DFT results

When monoclinic Pu4BaS8 (space group C2/m) is calculated with hybrid DFT (HSE06), the calculated band gap is 0.56 eV.

We ran hybrid DFT (HSE06) on orthorhombic RuLa2C (space group Immm) and found that its calculated band gap is 0.00 eV.